Computed values

| Crystal | Space group | System | Theory | Result |
|---|---|---|---|---|
| ZnCuO$_{2}$ | P3m1 | - | rSCAN | theoretical energy gap 0.00 eV |
| sodium manganese dioxide (NaMnO$_{2}$) | P$\bar{1}$ | -0.5% strain applied along the [001] axis | PET-OMat-S (machine-learned potential) | strain energy per atom 0.149 meV atom⁻¹; uniaxial stress σ (positive in tension) -0.807 GPa |
| zinc chloride (ZnCl$_{2}$) | - | 2D form, -2% in-plane biaxial strain | PBE+D3(BJ) | theoretical energy gap 4.76 eV |
| SbFeO$_{3}$ | R3c | under +2.25% shear between [11$\bar{2}$0] and [0001] | PBE | maximum spin magnetic moment on a single atom 3.682 μB |
| B$_{2}$NP | P$\bar{6}$m2 | - | vdW-DF | theoretical minimum direct energy gap 0.652 eV |
| InAgPdFe | F$\bar{4}$3m | - | PBEsol | net magnetization 0.79 μ_B/atom |
| MoSTe | P3m1 | -0.5% (0001) biaxial strain | LDA | density of states within about 0.4 eV of the Fermi energy 0.120 states/eV per atom |
| ordered Mg$_{2}$Sn$_{0.5}$Ge$_{0.5}$ | P4/mmm | - | PBEsol | mass per unit volume 3.406 g/cm³; mean nearest-neighbour (NN) spacing 2.812 Å; a-axis lattice constant 4.631 Å; lattice parameter c 6.559 Å; average nearest-neighbor distance at the 8-coordinate Sn site 2.876 Å |